Calculated properties

Formula, Space group, Case, Theory, Remark, Result
a-InGaZnO4, -, "O atom (bonded to 2 In and 2 Zn; 3.82 Å from the defect) at interstitial H (charge +1; as a hydroxyl; nearest metals Zn at 2.4 Å, Zn at 2.5 Å, Zn at 2.6 Å, In at 2.7 Å and Zn at 2.9 Å)", r²SCAN, such values missed their lab check; a learned potential made the glass; includes a lasting rearrangement of the glass, C_Q(¹⁷O) 2.00 MHz; η_Q 0.68
3C-silicon carbide, -, "Si vacancy (V(Si)), net spin 0 μB at charge 0 and 1 μB at charge -1, in a metastable form at charge -1", HSE06, the spin is unsure; may be a broken-symmetry spin state; such energies were too low in their lab check, "vertical emission energy for radiative capture of an electron by the defect in charge state 0 0.38 eV; vertical excitation energy from the defect level to the CBM, initial charge state -1 0.89 eV; vertical photoluminescence energy for hole capture at charge -1 1.34 eV; E_abs for hole photoemission to the valence band from q = 0 (vertical) 1.85 eV"
PtCd, P4/mmm, -, TASK, not checked against measurements, "ρ₀λ product along a (constant mean free path approximation) 12.7 ×10⁻¹⁶ Ω m²; ρ₀λ product along c (constant mean free path approximation) 9.56 ×10⁻¹⁶ Ω m²; product of bulk resistivity and electron mean free path, averaged over current directions, with constant mean free path 11.4 ×10⁻¹⁶ Ω m²"
NF3 adsorbed on amorphous HfO2 with 6.7 OH per nm², -, "coverage 0.84 per nm², intact", ωB97M-V//r2SCAN+rVV10, "not checked against measurements; one small patch, and a learned potential made the glass", adsorption energy (negative if bound) -0.49 eV